Crystal & Symmetry & System & Functional & Remark & Result \\
\hline
Al$_6$TaTi & Cmmm, no. 65 & $\mathrm{N_{i}}^{0}$, 32-atom cell, chemical potentials of the pure elements & rSCAN & doubtful: it includes the strain energy of another functional's geometry & formation energy E$_f$ -0.1 eV \\
ordered Mg$_{0.5}$Zn$_{0.5}$O & R$\bar{3}$m, no. 166 & (10$\bar{1}$0) face, 4.4 Å thick layer & DFT (PBE) & - & surface energy γ 1.7 J m-2 \\
Pd2Ni3 & I4/mmm & - & MEAM (force field) & without LO-TO splitting & ω$_{max}$(Γ) 282 cm-1 \\
famatinite-type Cu$_3$AsSe$_4$ & - & $\mathrm{Si_{As}}$, 1 of 4 replaced & PET-MAD-S 1.6 (machine-learned potential) & - & ΔE$_{sub}$ -1.4 eV \\